DFT results

With r2SCAN+U, we obtain for ZnV3(P2O7)2 (P21/c) a valence-band hole effective mass at an angle of 8° to c of 22 m₀.

Calculations on C12H15Cl2CoN4O (P-1) with r2SCAN+rVV10 yield an energy separation between the two highest valence bands of 0.00 eV.

With DFT (r2SCAN), we obtain for LaSiAs3 (Pbca, no. 61) a ΔEf of -0.76 eV/atom.

Calculations on V3O7 (P21) with r2SCAN+U yield an average Bader volume of V of 6.5 Å³ and an average Bader volume of O of 12.0 Å³.